Computed values

VASP (PBEsol, Makov-Payne) run on N on a threefold site next to Sn and Nb in HfO₂ at a relative chemical potential Δμ(O) of −3 eV finished: first-electron trap depth = 0.604 eV, optical trap energy of the first electron = 1.22 eV, U_eff = -0.00346 eV
r2SCAN run on orthorhombic sodium orthonitrate (Na₃NO₄) (Pmn2₁, No. 31) finished: E_form = -1.08 eV/atom
PBE run on (110)-oriented C16 Zr₂Rh surface finished: E_surf = 1.74 J m⁻²
r2SCAN run on orthorhombic Cs₂Ge₂O₃ (Pnma, No. 62) finished: D_calc = 4.61 g/cm³, decomposition energy (negative if stable) = 29 meV atom⁻¹, E_coh = 4.11 eV/atom
r2SCAN run on Ag3Mg2TaO6 (C2/m) finished: D_calc = 6.99 g/cm³, decomposition energy (negative if stable) = -27 meV atom⁻¹, E_coh = 5.10 eV/atom
VASP (PBEsol with hybrid band edges) run on 10^19.8 cm⁻³ Mg-doped GaAs from growth at 800 °C and anion share 0.55 finished: log10 of the hole concentration in cm⁻³ = 19.16, thermal ionisation energy of the acceptor = 0.0203 eV, supersaturation expressed as a chemical potential difference = 0.283 eV
r2SCAN run on LaFeGe3 (I4mm) finished: magnetization M = 0.23 μ_B/atom
HSE (25% exact exchange in Si, 33% in Ge) defect energies with mass action run on silicon containing 10^16.9 Zn atoms/cm³ and 10^16 P atoms/cm³, heat-treated at 675 °C following growth in a 10^−2 bar hydrogen ambient at 1100 °C finished: log10 of the hole concentration in cm⁻³ = 16.66, supersaturation expressed as a chemical potential difference = 0.261 eV
r2SCAN+rVV10 run on KMgCl3 (Pnma) finished: V/N = 23.4 Å³/atom
r2SCAN+rVV10 run on ZrTiSi (I4/mmm) finished: D_calc = 5.25 g/cm³, E_coh = 6.07 eV/atom, DOS(E_F) = 0.503 per eV per atom
PBE run on F–Si–O–Si(O)–H dimer structure under −1% strain finished: strain and steric energy penalty = 0.79 eV per dimer, electron removal energy = 5.53 eV
r2SCAN run on HP-Bi2O3 (P31c) finished: D_calc = 9.64 g/cm³, decomposition energy (negative if stable) = 35 meV atom⁻¹, E_coh = 3.87 eV/atom; vs measured: Bi2O3 (P21/c): cohesive energy 1735.6 kJ/mol, or 3.5977 eV per atom (298 K, enthalpy of atomisation at 298.15 K); Bi2O3 (bismite, P21/c): density 9 g/cm³
band alignment in G0W0 (on r2SCAN's bands) run on (100)-oriented monoclinic LuInI₄ surface (C2/m, No. 12) finished: ionisation energy of the most stable surface (G₀W₀) = 6.46 eV, EA (G0W0) = 3.54 eV
VASP (PBEsol) run on InP (dopant: Cd, doping level: 2×10¹⁴/cm³, strain: +0.6%) (remark: the next with an even envelope) finished: ΔE to the next level = 24.7 meV
r2SCAN+rVV10 run on rhombohedral bismuth arsenide (BiAs) (R3m, No. 160) finished: magnetization M = 0.00 μ_B/atom
VASP (PBE, half hole) run on oxygen-bridged silicon dimer terminated by H₃CO– (left) and –Cl (right) at a strain of +1.5% finished: O 1s binding energy shift = -0.31 eV, Si 2p CLS (right atom) = 1.67 eV
VASP (PBEsol) run on zinc-doped CuInSe₂ with a dopant concentration of 10^18.5 cm⁻³, grown at 550 °C with anion and copper shares of 1 and 0.3 respectively finished: thermal ionisation energy of the acceptor = 0.0386 eV
r2SCAN+rVV10 run on hexagonal Ca₂Th₅Si₁₂ (P6/mmm, No. 191) finished: magnetization M = 0.00 μ_B/atom
PBEsol run on ⅔ Cl + ⅓ H on Si(111) at −2.5% strain finished: surface grafting energy = -0.437 eV per site
r2SCAN run on trigonal Nb₅B₈S₂ (P3̄m1, No. 164) finished: V/N = 11.3 Å³/atom
Our DFT code (PBEsol) run on SiO2: α-quartz with 2 H added, in charge state +2, structure 943a1c finished: energy relative to the initial configuration = -0.05 eV
PBE run on trigonal RbPa₂As₃ (P3̄m1, No. 164) finished: D_calc = 7.38 g/cm³, decomposition energy (negative if stable) = 9 meV atom⁻¹, E_coh = 4.79 eV/atom, DOS(E_F) = 1.09 per eV per atom
r2SCAN run on Ni13Bi3As12 (R-3m) finished: magnetization M = 0.00 μ_B/atom
r2SCAN run on orthorhombic Mo₃Ge₄Si₂ (Pnma, No. 62) finished: decomposition energy (negative if stable) = 2 meV atom⁻¹